Relaxed structures from a DFT study of La on Hf's site next to Y on Hf's site in HfO2 (Pca21)

They can include metastable forms, forms that only their symmetry keeps from distorting, and reference structures, such as a clean host or a free molecule. Many lattices were held, and may come from another functional. Learned potentials proposed many of the starting structures, and made any amorphous part.

A supercell with the defect (46 Hf, 1 La, 96 O and 1 Y atoms, charge -1, net moment 1 μB), relaxed in HSE06:
144
Lattice="-5.2461 -10.0602 5.0588 -5.2461 5.0301 -10.1176 5.2461 -5.0301 -10.1176" pbc="T T T"
Hf -0.18 -1.183 -17.684
O -1.357 -4.81 -16.458
O -1.405 0.206 -16.41
O -0.71 -2.159 -15.874
Hf -2.426 -6.16 -15.196
Hf 0.175 -3.86 -15.19
Hf -2.453 -1.157 -15.157
O -3.859 -5.228 -13.897
O -1.23 -4.818 -13.914
O -3.847 -0.189 -13.912
O -1.227 0.204 -13.895
O -1.918 -7.2 -13.378
O -4.546 -2.865 -13.351
O 0.656 -2.883 -13.353
O -1.942 -2.151 -13.339
O -4.498 -7.85 -13.097
Hf -0.196 -6.207 -12.655
Hf 2.411 -3.876 -12.691
Hf -2.792 -8.882 -12.601
Hf -5.448 -6.165 -12.607
Hf -2.803 -3.858 -12.635
Hf -0.189 -1.172 -12.647
Hf -2.8 1.177 -12.627
O 3.721 -4.956 -11.473
O -4.034 -10.256 -11.353
O -1.392 -9.885 -11.397
O -4.035 -5.214 -11.366
O 1.16 -5.205 -11.389
O -1.428 -4.842 -11.384
O -4.028 -0.198 -11.384
O -1.41 0.187 -11.377
O -5.934 -2.169 -10.855
O -5.946 -7.175 -10.788
O -0.716 -7.191 -10.838
O -3.32 -2.868 -10.821
O 1.991 -2.876 -10.826
O -0.687 -2.167 -10.826
O -3.304 2.135 -10.791
O -3.285 -7.933 -10.715
Hf -2.463 -11.233 -10.104
Hf -5.082 -8.885 -10.115
Hf 0.167 -8.878 -10.14
Hf -2.458 -6.201 -10.097
Hf 2.761 -6.229 -10.11
Hf -5.077 -3.851 -10.104
Hf 0.164 -3.867 -10.118
Hf -2.45 -1.172 -10.114
Hf -5.067 1.18 -10.111
O -1.317 -9.759 -8.91
O -3.852 -5.221 -8.851
O 1.355 -5.236 -8.858
O -6.466 -4.848 -8.852
O -1.224 -4.83 -8.856
O -3.831 -0.199 -8.857
O -6.428 0.171 -8.863
O -1.226 0.188 -8.86
O -3.884 -10.274 -8.834
O 3.896 -4.936 -8.764
O -1.985 -12.273 -8.352
O -4.555 -7.901 -8.277
O 0.688 -7.889 -8.314
O -7.17 -7.199 -8.284
O -1.948 -7.152 -8.253
O 3.339 -7.246 -8.319
O -4.535 -2.869 -8.302
O 0.728 -2.834 -8.335
O -7.143 -2.175 -8.348
O -1.917 -2.174 -8.304
O -4.548 2.158 -8.289
Y -0.093 -11.199 -7.706
Hf -2.832 -8.875 -7.617
Hf 2.462 -8.882 -7.58
Hf -5.427 -6.193 -7.579
Hf -0.183 -6.214 -7.576
Hf -8.032 -3.885 -7.618
Hf -2.795 -3.867 -7.583
Hf 2.428 -3.887 -7.582
Hf -5.406 -1.176 -7.592
Hf -0.189 -1.167 -7.581
Hf -2.8 1.175 -7.592
O -9.169 -5.32 -6.391
O -4.055 -10.24 -6.309
O 1.309 -10.15 -6.302
O -1.432 -9.833 -6.252
O -4.018 -5.23 -6.331
O 1.207 -5.208 -6.325
O -6.612 -4.816 -6.321
O -1.403 -4.843 -6.323
O -4.008 -0.195 -6.336
O -1.407 0.184 -6.342
O -8.474 -2.749 -5.913
O -3.329 -7.906 -5.764
O 1.909 -7.838 -5.769
O -5.956 -7.183 -5.774
O -0.707 -7.212 -5.76
O -3.318 -2.878 -5.782
O 1.914 -2.868 -5.77
O -0.702 -2.174 -5.789
O -5.901 -2.127 -5.761
O -3.339 2.164 -5.782
O -0.711 -11.722 -5.624
La 0.071 -13.802 -5.058
Hf -7.71 -6.179 -5.057
Hf -2.452 -6.208 -5.06
Hf -5.078 -3.851 -5.063
Hf -2.45 -1.18 -5.069
Hf -2.589 -11.185 -4.986
Hf -5.101 -8.857 -5.049
Hf 0.187 -8.901 -5.033
Hf 0.166 -3.854 -5.047
O -3.893 -10.21 -3.757
O -3.845 -5.214 -3.817
O -6.463 -4.84 -3.804
O -1.219 -4.849 -3.81
O -3.865 -0.213 -3.817
O -1.235 0.161 -3.829
O -1.276 -9.817 -3.745
O -9.06 -5.251 -3.729
O -1.899 -12.265 -3.262
O -1.91 -2.202 -3.286
O -4.544 -7.873 -3.247
O -7.154 -7.21 -3.239
O -1.933 -7.164 -3.225
O -4.549 -2.864 -3.245
O 0.693 -2.89 -3.221
Hf -2.802 -8.854 -2.504
Hf -5.43 -6.193 -2.529
Hf -0.169 -6.194 -2.535
Hf -2.804 -3.865 -2.548
Hf -0.175 -1.182 -2.534
O -4.027 -10.251 -1.279
O -4.027 -5.221 -1.296
O -1.395 -4.825 -1.281
O -1.417 -9.858 -1.237
O -3.343 -2.855 -0.757
O -3.325 -7.884 -0.704
O -5.942 -7.187 -0.687
O -0.695 -2.165 -0.701
Hf -2.459 -11.245 0.008
Hf -5.073 -8.908 0.003
Hf -2.416 -6.192 -0.019
O -3.857 -10.321 1.224
O -3.76 -5.132 1.178
O -4.535 -8.053 1.806
